Simulation summary

compound, symmetry, case, method, remark, result
Ni2Al3, P-3m1, "interstitial C, most stable site, C next to 1 Ni and 4 Al", r2SCAN, -, ħω_min of the three C normal modes (frozen host) 65 meV; energy quantum of the second-highest of the three localised carbon vibrations with the host held fixed 68 meV; energy of the highest of the three local vibrational modes of C in a frozen host lattice 80 meV
tantalum nitride, #187, "Cᵢ diffusion, at rest C takes a site of N and pushes that atom out, at the highest saddle for diffusion within the (001) plane, C next to 3 N and 6 Ta", r2SCAN, -, lower vibrational energy ħω of C perpendicular to the migration path (host atoms fixed) 64 meV; vibrational quantum of C for the higher of two modes orthogonal to the reaction coordinate (rigid host) 94 meV
titanium aluminide, #123, "Cᵢ diffusion, at the highest saddle for diffusion in three dimensions, C next to 3 Al and 3 Ti", r2SCAN, "run without spin, though r2SCAN would give the crystal moments", lower vibrational energy ħω of C perpendicular to the migration path (host atoms fixed) 39 meV; vibrational quantum of C for the higher of two modes orthogonal to the reaction coordinate (rigid host) 108 meV
rhodium aluminide, #221, "Cᵢ diffusion, at the highest saddle for diffusion in three dimensions, C next to 4 Al and 2 Rh", r2SCAN, -, lower vibrational energy ħω of C perpendicular to the migration path (host atoms fixed) 67 meV; vibrational quantum of C for the higher of two modes orthogonal to the reaction coordinate (rigid host) 100 meV
dititanium nitride, #136, "C at a vacancy trap on the N sublattice, C next to 6 Ti", r2SCAN, -, ħω_min of the three C normal modes (frozen host) 67 meV; energy quantum of the second-highest of the three localised carbon vibrations with the host held fixed 78 meV; energy of the highest of the three local vibrational modes of C in a frozen host lattice 81 meV
titanium monosilicide, #62, "point defect Cᵢ, most stable site, C next to 2 Si and 4 Ti", r2SCAN, -, ħω_min of the three C normal modes (frozen host) 45 meV; energy quantum of the second-highest of the three localised carbon vibrations with the host held fixed 81 meV; energy of the highest of the three local vibrational modes of C in a frozen host lattice 91 meV
Ni3Si, Pm-3m, "C trapped at a vacancy of Si, C next to 4 Ni", r2SCAN, -, ħω_min of the three C normal modes (frozen host) 40 meV; energy quantum of the second-highest of the three localised carbon vibrations with the host held fixed 72 meV; energy of the highest of the three local vibrational modes of C in a frozen host lattice 72 meV
platinum dialuminide, #225, "Cᵢ diffusion, at the highest saddle for diffusion in three dimensions, C next to 2 Al and 2 Pt", r2SCAN, -, lower vibrational energy ħω of C perpendicular to the migration path (host atoms fixed) 56 meV; vibrational quantum of C for the higher of two modes orthogonal to the reaction coordinate (rigid host) 84 meV